First-principles data

At the r2SCAN+rVV10 level, Si(OH)₄ (I4₁/a, tetragonal) shows a density of 2.00 g cm⁻³, an E_compound − E_competing phases of 44 meV/atom and a cohesive energy (E_coh) of 4.53 eV atom⁻¹.
Measurements on CoF2 (tetragonal, P42/mnm) find a density of 4.46 g/cm³. According to r2SCAN+U, fluorite-type CoF₂ has a density of 5.21 g cm⁻³ and an E_compound − E_competing phases of 36 meV/atom.
At the r²SCAN level, CaAl2O(BO3)2 (R32) shows a density of 2.41 g cm⁻³, an E_compound − E_competing phases of 26 meV/atom and a cohesive energy (E_coh) of 6.51 eV atom⁻¹.
According to r2SCAN+rVV10, KCuZnAs₄ (I-4m2, tetragonal) has a density of 4.75 g cm⁻³, an E_compound − E_competing phases of 100 meV/atom, a cohesive energy (E_coh) of 2.90 eV atom⁻¹ and a DOS at the Fermi level of 0.22 per eV per atom.
At the PBE level, Pu3Ru2Ag (P4/mmm) shows a density of 13.75 g cm⁻³, an E_compound − E_competing phases of 29 meV/atom, a cohesive energy (E_coh) of 4.44 eV atom⁻¹ and a DOS at the Fermi level of 2.52 per eV per atom.
According to r²SCAN, SmAsTe (Pnma, orthorhombic) has a density of 7.34 g cm⁻³ and an E_compound − E_competing phases of -62 meV/atom.
According to r2SCAN+U, Fe₃CrO₆ (Pna2₁, orthorhombic) has a density of 4.97 g cm⁻³ and an E_compound − E_competing phases of 27 meV/atom.
According to r²SCAN, Ca₂Ni₃Ga (C2/m, monoclinic) has a density of 5.62 g cm⁻³, an E_compound − E_competing phases of 35 meV/atom, a cohesive energy (E_coh) of 3.76 eV atom⁻¹ and a DOS at the Fermi level of 0.55 per eV per atom.
At the r2SCAN+rVV10 level, CoPtTe₄ (C2/m, monoclinic) shows a density of 8.90 g cm⁻³, an E_compound − E_competing phases of 9 meV/atom, a cohesive energy (E_coh) of 3.83 eV atom⁻¹ and a DOS at the Fermi level of 0.28 per eV per atom.
In experiments on LiVO2 (R-3m), the density is 4.4 g/cm³. According to r2SCAN+rVV10, layered LiVO₂ has a density of 4.29 g cm⁻³, an E_compound − E_competing phases of 41 meV/atom and a cohesive energy (E_coh) of 5.66 eV atom⁻¹.
According to r2SCAN+rVV10, Cs₂AcSe₂ (R-3m, rhombohedral) has a density of 4.44 g cm⁻³, an E_compound − E_competing phases of 22 meV/atom, a cohesive energy (E_coh) of 3.82 eV atom⁻¹ and a DOS at the Fermi level of 0.50 per eV per atom.
At the r2SCAN+rVV10 level, Nb₂AsTe₂ (R-3m, rhombohedral) shows a density of 7.37 g cm⁻³, an E_compound − E_competing phases of 26 meV/atom and a cohesive energy (E_coh) of 4.95 eV atom⁻¹.
According to r²SCAN, CsNaBa₂U₂O₉ (P-3m1, trigonal) has a density of 6.99 g cm⁻³, an E_compound − E_competing phases of 43 meV/atom and a cohesive energy (E_coh) of 5.90 eV atom⁻¹.
At the r2SCAN+rVV10 level, BiCdO₂I (Cmcm, orthorhombic) shows a density of 7.74 g cm⁻³, an E_compound − E_competing phases of 29 meV/atom and a cohesive energy (E_coh) of 3.37 eV atom⁻¹.
According to PBE, NaInTe₂ (I-42d, tetragonal) has a density of 4.11 g cm⁻³, an E_compound − E_competing phases of -20 meV/atom and a cohesive energy (E_coh) of 2.65 eV atom⁻¹.
According to r²SCAN, Cr₆Ni₁₆Si₇ (Fm-3m, cubic) has a density of 7.16 g cm⁻³, an E_compound − E_competing phases of -31 meV/atom, a cohesive energy (E_coh) of 4.84 eV atom⁻¹ and a DOS at the Fermi level of 0.57 per eV per atom.
According to r²SCAN, perovskite LaLuO₃ has a density of 8.21 g cm⁻³, an E_compound − E_competing phases of -12 meV/atom and a cohesive energy (E_coh) of 7.14 eV atom⁻¹.
According to r²SCAN, NaMo₆S₈ (R-3, rhombohedral) has a density of 5.10 g cm⁻³, an E_compound − E_competing phases of 6 meV/atom, a cohesive energy (E_coh) of 4.77 eV atom⁻¹ and a DOS at the Fermi level of 0.56 per eV per atom.
At the r²SCAN level, double perovskite Sr₂InTaO₆ shows a density of 7.01 g cm⁻³, an E_compound − E_competing phases of -43 meV/atom and a cohesive energy (E_coh) of 6.08 eV atom⁻¹.
When As2O3 (cubic, Fd-3m) is measured, the density is 3.865 g/cm³. According to r2SCAN+D4, As₂O₃ (Cc, monoclinic) has a density of 4.08 g cm⁻³ and an E_compound − E_competing phases of 7 meV/atom.
According to r2SCAN+U, Cs₂AgCeI₆ (Fm-3m, cubic) has a density of 4.56 g cm⁻³ and an E_compound − E_competing phases of 17 meV/atom.
In the lab, MnO2 (pyrolusite, P42/mnm) shows a density of 5 g/cm³ (specific gravity). According to r2SCAN+U, MnO₂ (Cmcm, orthorhombic) has a density of 4.74 g cm⁻³ and an E_compound − E_competing phases of 220 meV/atom.
According to optB86b-vdW, LiAuI₄ (P2₁/c, monoclinic) has a density of 5.99 g cm⁻³ and an E_compound − E_competing phases of -15 meV/atom.
At the r²SCAN level, Sr₂Gd₂O₅ (R-3m, rhombohedral) shows a density of 6.75 g cm⁻³, an E_compound − E_competing phases of 18 meV/atom and a cohesive energy (E_coh) of 6.24 eV atom⁻¹.